Simulation summary

Within r²SCAN+rVV10, the ligand transfer F* + SiCl2(CH3)2 → Cl* + SiFCl(CH3)2, which hands Cl to a top Al atom (originally bonded to 5 F) on amorphous AlF3 (1.39 nm² cell) (remark: one site of one small amorphous model) is found to have a length of the new Cl-Al bond in the product of 2.08 Å.
Within r²SCAN+rVV10, the reaction F* + MoOCl4 → Cl* + MoOFCl3 on amorphous Al2O3 with 7.2 × 10¹⁴ F atoms/cm² (simulation cell cross-section 1.11 nm²) (remark: one patch of a glass that a learned potential made; the slab has a lower form) is found to have a length of the new Cl-Al bond in the product of 2.11 Å.